Simulation summary

intermediate of the gas-phase ligand exchange Co(acac)2 + SiH2I2 → Co(acac)I + SiH2IOC(CH3)(CHC(CH3)(O)), quartet, with both the old and the new bonds; acac: acetylacetonate
functional: ωB97X-D3(BJ)
S − S(separated reactants) at 298 K and 1 bar: -172.0 J/(mol K)
Σq_Hirshfeld (atoms of reactant 1): 0.11 e
Nα − Nβ on the first reactant fragment: 2.93

wurtzite AlN (P63mc), S on N's site next to a vacancy of Al, in its lowest form at each charge
functional: HSE06
remark: not checked against measurements
hydrostatic strain-induced shift in formation energy for charge state q = 0 at ΔV/V = -1.5%: 208 meV
hydrostatic strain-induced shift in formation energy for charge state q = 0 at ΔV/V = +1.5%: -218 meV
ΔE_form (-2% biaxial strain, (001) plane, q = 0): 233 meV
ΔE_form (+2% biaxial strain, (001) plane, q = 0): -384 meV
change in defect formation energy at -1% strain under uniaxial stress along [100] for charge state 0, most favorable orientation: 35 meV
change in defect formation energy at +1% strain under uniaxial stress along [100] for charge state 0, most favorable orientation: -86 meV

cubic diamond (C), nearest-neighbor Be_C–O_C pair, charge +1, spin 1/2, about Cs symmetry, nucleus: Be with 3 C at 1.63 to 1.75 Å and 1 O at 1.64 Å, part of the defect, 1.75 Å from the atom with the most spin
functional: PBEsol on HSE06 geometries
isotropic ⁹Be HFCC a_iso: 0.74 MHz
⁹Be dipolar HFC constant A_dip (A∥ = A_iso + 2A_dip): -2.95 MHz
quadrupole interaction constant eQV_zz/h for ⁹Be: -1.80 MHz
net unpaired spin inside the atomic Voronoi polyhedron: 0.097 electrons

indium zinc oxide (amorphous, 2 In per 1 Zn), In atom (bonded to 5 O; to 6 O without the defect; 2.51 Å from the defect) at an O vacancy holding one H (charge +1; as H on metal; the missing O was bonded to 4 In and 1 Zn; nearest metals Zn at 2.1 Å, In at 2.3 Å, In at 2.3 Å, In at 2.5 Å and In at 2.7 Å)
functional: LAK on r2SCAN geometries
remark: such values missed their lab check, which had only other elements; a learned potential made the glass
¹¹⁵In NMR quadrupolar coupling parameter C_Q: -282 MHz

dissociation of adsorbed NH3 into adsorbed NH2 and H on N(CH3)2-precovered Mo(321) (3.6 N(CH3)2 per nm²), supercell area of 1.11 nm²
functional: rev-vdW-DF2
remark: this method missed its lab check on clean surfaces' barriers
Ea from the adsorbed reactant: 0.60 eV
reverse activation energy relative to the separately adsorbed products: 1.95 eV
ΔEa,app (covered − clean), with gas-phase reference states: 0.45 eV

reactant complex (RC) of the protolysis Hf(CH3O)3(OH)(g) + H2O(g) → Hf(CH3O)2(OH)2(g) + CH3OH(g), calculated as a singlet
functional: ωB97X-D3(BJ)
distance between the H and O atoms that become bonded in the reaction: 2.17 angstrom
Mayer bond order (MBO) of the H–O bond created during the reaction: 0.03

the gas-phase abstraction Cu(Me-amd) + NH2 → Cu(CH3NC(CH3)NCH2) + NH3, Me-amd: N,N'-dimethylacetamidinate
functional: CCSD(T)//ωB97X-D3(BJ)
remark: the same calculation in ωB97M-V missed its lab check on transition metals' reaction enthalpies
enthalpy of reaction at 298 K: -114.0 kJ/mol

SiCl2* dissociation into SiCl* and Cl* on Si-terminated Mo3Si(110) with 14.8 preadsorbed F atoms per nm², supercell area of 1.35 nm²
functional: harmonic transition-state theory on RPBE//rev-vdW-DF2
remark: the layer has a lower arrangement that the search missed; the barrier may be too high, as the path starts above the reactants' lowest state; the surface itself rearranges; counts from the reactant's rearranged layer; the top may be too high, as its layer is in a higher form than the reactant's; may include a further rebuilding of the surface; any barrier to entering the layer is left out; only an estimate, as no saddle converged
log10 γ (reaction probability per gas-phase collision with the surface, no blocking by the layer, 300 °C): -17.7

hydrogen-terminated GaN(000-1) surface, reaction GaCl(g) + H* → GaHCl* (insertion in a surface bond) at a surface N atom, H adatoms at 0.75 per surface atom, 1.05 nm² cell
functional: r2SCAN+rVV10
ZPE shift of the forward reaction barrier, from the adsorbed state: -0.17 eV
ZPE(TS) − ZPE(separated reactants): -0.15 eV
change in zero-point energy on adsorption, before reaction: 0.02 eV
ZPE correction to the reaction energy, separated reactants → product: -0.08 eV

Br elimination from adsorbed SiBrI3 to adsorbed SiI3 on Si-terminated ZrSi2(021) (lattice axes c < a < b)
functional: RPBE//rev-vdW-DF2
remark: an adsorbed state has a lower form, perhaps behind a barrier; the surface itself rearranges; only an estimate, as no saddle converged; the reactant is unbound in this method, so this means little
Ea from the adsorbed reactant: 0.44 eV

amorphous In-Ga-Zn-O (In:Ga:Zn = 2:1:2), O atom (bonded to 1 In and 2 Ga; 2.79 Å from the defect) at interstitial H (charge -1; as a hydroxyl; nearest metals Ga at 2.3 Å, Ga at 2.5 Å, Ga at 2.6 Å, Zn at 2.6 Å and In at 2.6 Å)
functional: HSE06 on r2SCAN geometries
remark: such values missed their lab check; a learned potential made the glass; metals trap two of the electrons, and in HSE06 such forms are almost never as stable as charge +1; includes a lasting rearrangement of the glass
oxygen-17 quadrupolar coupling C_Q: 5.83 MHz

hydroxylated monoclinic HfO2(-111), with 2.3 terminal OH, 2.3 bridging OH and 2.3 H2O per nm², N atom (in C8H25N4Sn; bonded to H, 2 C and Sn) of reacted Sn(NMe2)4 (turned into C8H25N4Sn (with H from the slab, on Hf and O)), coverage 0.76 per nm²
functional: r2SCAN+rVV10
remark: other products may be lower
r(N-H): 1.02 angstrom
r(N-C): 1.47 angstrom
r(N-Sn): 2.47 angstrom
height along the surface normal, measured from the adsorbate-free slab's topmost heavy atom: 1.2 angstrom

6-atom Mg nanocluster on the (101) face of α-cristobalite SiO2 carrying 2.4 Me3SiO groups/nm² and 2.4 OH groups/nm², lowest-energy flat-lying configuration
functional: r2SCAN+rVV10
remark: the flat form isn't level
shortest Mg-Mg distance in the cluster: 3.09 angstrom
shortest distance to a surface H atom: 3.16 angstrom
total Bader charge of the cluster: 0.22 e
net Hirshfeld spin moment of the cluster: 0.0 Bohr magnetons
energy to detach the cluster from the support with its shape held frozen (positive if bound): 0.56 eV

Hf-doped GaN (P63mc, 2.78% of Ga sites substituted, 1.2×10²¹ cm⁻³), periodic dopants in charge state q = 0, undoped lattice parameters from r2SCAN, w/o SOC
functional: TASK on r2SCAN geometries
remark: the same calculation in HSE06 missed its lab check
theoretical ΔEg on doping (host-like band edges): 0.036 eV

solid Ag2(C10H19N2)2 (C10H19N2 has SMILES CC(C)(C)N=C1CCC(C)(C)[N-]1), molecular crystal, space group P21/c, Z = 2 in the primitive cell
functional: rev-vdW-DF2
lowest zone-center optical phonon frequency: 25 cm-1

clean Pt(111) single-crystal surface, ordered monolayer of the amine C6H7N (R-NH2 → RNH2*, R = phenyl)
functional: BEEF-vdW on rev-vdW-DF2 geometries
remark: this kind of calculation missed its lab check; at one density or more, not every molecule is bonded to the surface
most favourable monolayer density in terms of energy per molecule (of 3.75, 4.28 and 5): 4.28 molecules/nm²